First-principles data

Crystal & Symmetry & Method & Polycrystalline transverse sound velocity [km/s] & θ_D^el [K] \\
\hline
RbCdBiBr₂Cl₄ & C2, No. 5 & PET-OMAD-S (machine-learned potential) & 1.101 & 113.2 \\
Al₅InPAs₅ & R3, No. 146 & PET-OMAD-S+D3(BJ) (machine-learned potential) & 2.902 & 341.4 \\
Sc₃NO₃ & P2₁/m, No. 11 & DFT (PBEsol) & 4.992 & 736.8 \\
Cs₃RbPd₂H₈ & P-4, No. 81 & DFT (PBEsol) & 1.202 & 142.1 \\